Calculated properties

At the HSE06 level, the H_i-In_Hf associate in monoclinic hafnium oxide (charge -1, spin 1/2, about C1 symmetry, nucleus: Hf with 7 O at 2.05 to 2.23 Å, 3.35 Å from the atom with the most spin) (remark: hardly checked against measurements for such a metal; this charge is never the stable one; the orbital term is left out, and may be large; the isotropic part lacks core polarization) shows a Hf-177 isotropic HFCC of 18.0 MHz and a ¹⁷⁷Hf dipolar HFC A_dip (A∥ = A_iso + 2A_dip) of -0.89 MHz.